DFT results

Ca₂FeN₂ (C2/m), C-for-N substitution (next to 2 Fe), 1/12 substitution | GGA-PBEsol (remark: not the ground state) | near-Fermi-level density of states (DOS, window half-width ≈ 0.4 eV): 0.364 states/eV per atom | spin polarization near the Fermi level: 1.58 % | net magnetic moment of the simulation cell (spin only): 10.82 Bohr magnetons | maximum atom-resolved spin moment: 1.445 Bohr magnetons